At the r2SCAN level, N2 Nb1 Ti1 (P4/mmm) shows a modulus of elasticity in shear of 175 GPa and a Young's modulus (Y) of 442 GPa.
At the r2SCAN level, a (010) slab of Ba2 Mn1 O3 (C2/c) shows a surface energy γ of 0.64 J m⁻².
According to an optimally tuned hybrid (PBE-based, with a spin-orbit correction), sulvanite-type Cu3NbTe4 has a computed Eg^dir − Eg (optimally tuned hybrid) of 0.57 eV.
At the r2SCAN level, a (112) slab of Ir1 La4 (I4_1/amd) shows an E_vac − EF of 2.62 eV.
At the r2SCAN0 level, Ba23 O32 Rb1 Sr8 (P4/mmm) (remark: the magnetic order is undecided) shows a largest atomic magnetic moment of 0.48 μ_B and a magnetic polarization J of 0.01 T.
At the r2SCAN level, the (111) surface of GdMgNi4 (F-43m) shows a surface energy γ of 1.79 J m⁻².
According to r2SCAN+rVV10, Nd2 Te1 (I4/mmm) has a crystallographic density Dx of 7.77 g/cm^3, an energy relative to competing phases of -15 meV atom⁻¹ and a DOS(EF) of 0.75 per eV per atom.
At the r2SCAN level, Ni1 Sr1 Y1 (Cmcm) shows an atomic volume of 30.5 A^3/atom.